compound & symmetry & system & theory & remark & result \\
\hline
WMo & P4/nmm & (100) surface, 4.4 Å film & r2SCAN meta-GGA & doubtful & DOS near EF (about ±0.2 eV) 0.858 states/eV per atom \\
YAg₂In & - & slab model of the (110) surface, ~10 Å thick, outermost Ag replaced by Cu & HSE06 hybrid DFT & - & DOS near EF (about ±0.2 eV) 0.404 states/eV per atom \\
TaRh₂Ga & P4/mmm, tetragonal & - & OFR2 & - & DOS near EF (about ±0.2 eV) 0.470 states/eV per atom; mean carrier speed at the Fermi energy 6.108 10⁵ m/s \\
In3Sn & Pm-3m & (111) surface, 5.4 Å film & r2SCAN+SOC & doubtful & DOS near EF (about ±0.2 eV) 0.383 states/eV per atom \\